Q: What does optB88-vdW give for an As atom occupying a Se lattice site (As_{Se}) (site 1 of 2) in Pb3SSe2 (space group P-1) (1 of 8 replaced) (remark: doubtful)?
A: The substitution energy E_sub is 1.6 eV.

Task: estimate the PBEsol result for Sr3Mn2NiO9 (space group P-3m1).
Answer: formation enthalpy -2.1 eV per atom

Task: estimate the r2SCAN result for MgIn2Bi (space group P4/mmm).
Answer: lattice parameter a 4.407 Å and c-axis length 5.498 Å

Q: What does OFR2 give for a Br atom occupying a Te lattice site (Br_{Te}) in Y5Te (space group P4/mmm) (1 of 4 replaced)?
A: The DOS near EF (about ±0.4 eV) is 1.341 states/eV per atom.

Q: What does PBEsol give for ScPt2Sn (space group P63/mmc)?
A: The DOS near EF (about ±0.4 eV) is 0.426 states/eV per atom.

Q: What does r2SCAN-L give for a neutral Y-on-Mg antisite defect (Y_{Mg}) (site 2 of 2) in CaMg6Y (space group P4/mmm) (32-atom host supercell, chemical potentials taken from the elemental phases) (remark: doubtful: it includes the strain energy of another functional's geometry)?
A: The formation energy E_f is 0.2 eV.

Task: estimate the LDA result for the Li2BaMg2Si2 (10-10) surface (space group R-3m) (6.5 Å thick film) (remark: doubtful: it includes the strain energy of another functional's geometry).
Answer: surface energy 1.1 J m⁻²

Task: estimate the HSE12 result for the (11-20) surface of FeCo6Pd (space group P3m1) (6.3 Å film) (remark: doubtful: the run may have ended in a false, metastable or unconverged electronic or spin state).
Answer: work function φ 4.1 eV

Q: What does PBEsol give for the BaPtIn2 (001) surface (space group Cmcm) (12.0 Å thick film)?
A: The surface energy is 0.9 J m⁻².

Task: estimate the r2SCAN result for HfWMo2Si8 (space group Cmmm).
Answer: lattice parameter a 6.494 Å, lattice parameter b 16.02 Å and c-axis length 3.227 Å

Q: What does BLYP give for a Pt atom occupying a Co lattice site (Pt_{Co}) in Heusler FeCo2Ge (space group Fm-3m) (1 of 16 replaced) (remark: doubtful)?
A: The electron spin polarization in an energy window around EF is -67.81 %.

Q: What does PBEsol give for the Cs2FeF6 (11-20) surface (space group P-3m1) (9.1 Å thick film)?
A: The valence band maximum below the vacuum level is 5.7 eV.

Task: estimate the HISS+SOC result for the KPdH (100) surface (space group Cmcm) (10.9 Å thick film).
Answer: electron affinity (EA) 2.1 eV

Task: estimate the HSE06+BSE result for the (001) surface of SrHN (space group Cmcm) (8.1 Å film).
Answer: ground-state direct-exciton binding energy 1.072 eV and energy of the first bright exciton 1.228 eV

Task: estimate the r2SCAN result for a Zn atom occupying a Mg lattice site (Zn_{Mg}) in Mg3Rh3Ge (space group R-3m) (1 of 12 replaced).
Answer: substitution energy E_sub 0.1 eV

Task: estimate the PBEsol result for In4AlGaAs2Sb4 (space group C222).
Answer: DOS near EF (about ±0.4 eV) 0.416 states/eV per atom